Calculated properties

Task: estimate the HSE result for the (110) surface of CaLaInGa [F-43m] (8.0 Å film).
Answer: calculated electronic band gap 0.00 eV

Q: What does r²SCAN+SOC give for YScSb [P4/nmm]?
A: The calculated electronic band gap is 0.00 eV.

Q: What does HSE give for a (11-20) slab of K6AsBi [P-6m2] (11.9 Å thick layer)?
A: The calculated electronic band gap is 0.44 eV.

Q: What does HSE give for CaCuO2 [Cmcm]?
A: The calculated electronic band gap is 0.00 eV.
Experimentally, CaCuO2 (P4/mmm) has a band gap of 1.5 eV.